Computed values

| Formula | Symmetry | System | Theory | Remark | Result |
|---|---|---|---|---|---|
| rhombohedral CoPd2Sc4Zn | #166 | (10-10) face, 6.6 Å thin film | HSE06 | - | work function φ 3.3 eV |
| monoclinic Al4C5Zr2 | #12 | Pb dopant on an Al site (site 1 of 2), sublattice concentration 1/12 | PBEsol | doubtful: it relaxed to a cell whose proportions differ from the given one's by over 8% | substitutional energy 3.7 eV |